DFT results

Crystal & Space group & Method & Remark & Formation energy [eV/atom] \\
\hline
CaPdZn & Imma & HSE06 & - & -0.6 \\
CsO2Cl & C2/c & GAM & doubtful: it includes the strain energy of another functional's geometry & -0.6 \\
tetragonal Nb2PtPd & I4/mmm & PBEsol & - & -0.5 \\
tetragonal ordered LaOBr0.5I0.5 & P4mm & rev-vdW-DF2 & - & -3.2 \\
Ba2Sr2SSe3 & Pmmm & PET-MAD-S 1.6 (machine-learned potential) & - & -2.4 \\
tetragonal Ca3MgAg2 & P4/mmm & r2SCAN & - & -0.2 \\
orthorhombic HfTaB2 & Amm2 & PBEsol & - & -0.8 \\
hexagonal YZrCu2In2 & P-6m2 & LDA & - & -0.4 \\
trigonal Ti2W4CN5 & P3m1 & rev-vdW-DF2 & doubtful: it includes the strain energy of another functional's geometry & -0.8 \\
Hf2W3VC6 & P3m1 & AM05 & doubtful: it includes the strain energy of another functional's geometry & -0.3 \\
In2Al2NAs3 & P3m1 & r2SCAN & - & -0.3 \\
rhombohedral AgLaTe2 & R-3m & optB88-vdW & - & -0.9 \\
rhombohedral Ce2TeH4 & R-3m & PBEsol & - & -0.8 \\
Mg2WAu3 & P4/mmm & HSE06 & doubtful: it includes the strain energy of another functional's geometry & -0.1 \\
orthorhombic TaW4Ru & Cmm2 & vdW-DF2 & - & 0.0 \\
orthorhombic Ag8CuNi & Cmmm & PBEsol & - & 0.1 \\
tetragonal CaGaP & P4/nmm & r2SCAN+rVV10 & - & -0.8 \\
cubic Ba2CdSeO6 & Fm-3m & PBEsol+D3(BJ) & - & -1.9 \\
monoclinic Nb4VCrC2N4 & Cm & PBEsol & - & -0.8 \\
Sn2CN4 & Aea2 & MS0 & - & 0.3 \\
cubic MgHfIrZn & F-43m & PBEsol & - & -0.5 \\
trigonal CsLuCdBr6 & P312 & r2SCAN & - & -1.9 \\
tetragonal V5RhGa2 & P-4m2 & MACE-MPA-0 (machine-learned potential) & - & -0.3 \\
orthorhombic Ba6Sr2MgCa3 & Imm2 & HSE06 & - & 0.0 \\